Calculated properties

According to r2SCAN+SOC, Ti2MoCo6Ni3 [#160] has a μ_orb of Mo (spins ∥ c) of 0.003 μ_B, a μ_orb of Mo (spins ∥ a) of 0.000 μ_B and a μ_orb of Ni (spins ∥ a) of 0.009 μ_B.
According to r2SCAN+rVV10 with HSE06 band edges, a TaMoN(001) contact on rhombohedral GeTe(11-20) (remark: this method failed a lab check: a barrier's change between two metals on one substrate) has an electron Schottky barrier of 0.24 eV and a hole Schottky barrier of 0.36 eV.
According to r2SCAN, Hf3Zr3PtBi2 [#189] has a Pt-site Vzz of 28.7 ×10²¹ V/m², a Pt quadrupolar asymmetry parameter ηQ of 0.00 and a Bi-site Vzz of -0.36 ×10²¹ V/m².
At the r2SCAN with HSE06 band edges level, hafnium on the yttrium site in KY3F10 [#225] (under the most favorable growth conditions for the defect) shows a defect formation energy at the valence band maximum (q = 0) of 1.11 eV.
At the r2SCAN level, the 193Ir Mössbauer spectrum of YbNiIr [Imma] shows an Ir Mössbauer ΔEQ of -3.58 mm/s, an Ir-site Vzz of -23.0 ×10²¹ V/m² and an Ir quadrupolar asymmetry parameter ηQ of 0.24.
At the r2SCAN+SOC level, CaFeF5 [P21/c] shows an orbital contribution to the Fe magnetic moment with spins oriented along [1 0 0.17] of 0.011 μ_B and an orbital moment μL of Fe for b-axis magnetisation of 0.011 μ_B.
At the r2SCAN with HSE06 band edges level, lanthanum on the calcium site in calcium pyrovanadate [#12] (under the most favorable growth conditions for the defect) (remark: further charges may be stable) shows a formation energy ΔEf with the Fermi level at the center of the bandgap of -0.53 eV.
At the r2SCAN+SOC level, MnRh4Ir [Cmmm] shows a μ_orb of Ir (spins ∥ a) of 0.061 μ_B and an orbital moment μL of Ir for b-axis magnetisation of 0.134 μ_B.
According to r2SCAN, Ba2NiZn2 [#166] has a net spin moment of 0.00 μB/atom.
At the r2SCAN+U level, iron(II) dihydrogen diphosphate [#15] (at 600 kelvin) shows a κL along a of 2.3 W/(m K), a b-axis lattice thermal conductivity of 2.5 W/(m K) and a lattice thermal conductivity along the c axis of 2.0 W/(m K).
At the r2SCAN+U level, Na4NiPd3O8 [#12] shows a critical temperature for antiferromagnetic order of 1.4 K.
According to r2SCAN, CaPt2Si2 [#139] has a Si-site Vzz of 0.31 ×10²¹ V/m².
According to r2SCAN+SOC, BiSbTe3 [#10] (remark: The undoped crystal's own electrons and holes change the coefficient by 10 μV/K or more up to 10¹⁹ per cm³ at 300 K, up to 10²⁰ at 600 K and up to 10²⁰ at 900 K, and the second set's often at heavier doping and lower temperature too. Those values hang on the gap, and on giving electrons and holes the same relaxation time. r2SCAN usually makes a gap too narrow. HSE06 gives these bands a gap of 0.12 eV) has a S (undoped, highest-σ direction, 900 K) of 4 uV/K and a thermoelectric power of the undoped crystal along its second-best conducting axis at 900 K of 8 uV/K.
At the r2SCAN+rVV10 level, UICl3 [#12] shows an E_f of -1.92 eV/atom. In the lab, UICl3 (phase not stated) shows a formation enthalpy of -898.3 kJ/mol (single crystal, 298.15 K, solution calorimetry).
At the r2SCAN level, Li2ScTiS4 [#10] shows a mean Li Bader volume of 3.6 Å³, a mean Sc Bader volume of 9.8 Å³, a mean Ti Bader volume of 9.8 Å³ and a mean S Bader volume of 27.6 Å³.
According to r2SCAN, Zr2NiPt9 [P4/mmm] has a Ni-site Vzz of -1.03 ×10²¹ V/m² and a Ni quadrupolar asymmetry parameter ηQ of 0.15.